Simulation summary

According to PBE, AlScYN$_{3}$ (space group Pmmm) (remark: doubtful) has a mean electron effective mass of 0.31 electron masses. At the rev-vdW-DF2 level, SnGeS2 (space group Pmc21) shows a mean electron effective mass of 0.31 electron masses. At the LDA level, a 2D sheet of 3R-MoS$_{2}$ (space group R3m) (3-layer-thick film) shows a mean electron effective mass of 0.73 electron masses. According to r2SCAN+rVV10, a 2D sheet of Sb$_{2}$Ge$_{3}$O$_{9}$ (space group P6$_{3}$/m) (2-layer-thick film) has a mean electron effective mass of 1.93 electron masses. According to PBE+D3(BJ), a 2D sheet of Zr$_{3}$S$_{4}$Se$_{2}$ (space group C2/m) (1-layer) (remark: doubtful) has a mean electron effective mass of 0.44 electron masses. At the PBEsol level, Al$_{2}$Sc$_{2}$GaInN$_{6}$ (space group Cm) shows a mean electron effective mass of 0.30 electron masses. At the PBE level, HfZr3Si2N8 (space group Pm) shows a mean electron effective mass of 0.52 electron masses. According to PBEsol, ZnSiO$_{3}$ (space group C2/m) has a mean electron effective mass of 0.33 electron masses. According to PBEsol, a 2D sheet of Sn$_{2}$ZrS$_{6}$ has a mean electron effective mass of 0.62 electron masses. At the AM05 level, Cd$_{4}$Se$_{2}$STe (space group Pm) shows a mean electron effective mass of 0.06 electron masses. At the rVV10 level, ZnSn$_{3}$O$_{4}$ (space group Pmm2) shows a mean electron effective mass of 0.55 electron masses. At the PBEsol level, NbTaLiNaO$_{6}$ (space group R3) shows a mean electron effective mass of 1.03 electron masses. At the revPBE level, BiYCd$_{2}$O$_{4}$Br$_{2}$ (space group Pm) (remark: doubtful) shows a mean electron effective mass of 1.14 electron masses. According to PBE+D3, Al$_{3}$As$_{2}$P (space group Cmc2$_{1}$) (remark: doubtful) has a mean electron effective mass of 0.32 electron masses. According to PBE, NbTaYLaO$_{8}$ (space group P2) has a mean electron effective mass of 2.16 electron masses. At the r2SCAN level, Al$_{6}$InYO$_{12}$ (space group P1) shows a mean electron effective mass of 0.39 electron masses. According to PBE+D3, Ga2AlInO6 (space group R3) has a mean electron effective mass of 0.23 electron masses. According to PBE, SnGeSeTe (space group Pm) (remark: doubtful: the gap is so narrow that the bands may be inverted) has a mean electron effective mass of 0.22 electron masses. According to revPBE, In$_{3}$P$_{2}$As (space group Imm2) has a mean electron effective mass of 0.04 electron masses. At the PBE+D3 level, BiSbSeTe2 (space group R3m) (remark: doubtful: the gap is so narrow that the bands may be inverted) shows a mean electron effective mass of 0.14 electron masses. At the PBE level, LaLuAl2O6 (space group R3) (remark: doubtful) shows a mean electron effective mass of 5.77 electron masses. According to PBEsol, ordered Al$_{0.25}$Ga$_{0.75}$N (space group P3m1) has a mean electron effective mass of 0.20 electron masses. At the PBEsol level, SnGeSeS$_{3}$ (space group P1) shows a mean electron effective mass of 0.29 electron masses. At the r2SCAN level, CsRbNa4B2O6 (space group Pmm2) shows a mean electron effective mass of 0.45 electron masses.